GFN1-xTB (tight binding) predicts that Ga6P2As3Sb [P-4m2] (+2% biaxial strain in the (001) plane) (remark: without LO-TO splitting) has a highest optical phonon frequency at Γ of 306 cm-1.
DFT (PBEsol) predicts that Ga₂B₅As₂Sb₅ [R3m, rhombohedral] (remark: without LO-TO splitting) has a highest optical phonon frequency at Γ of 623 cm-1.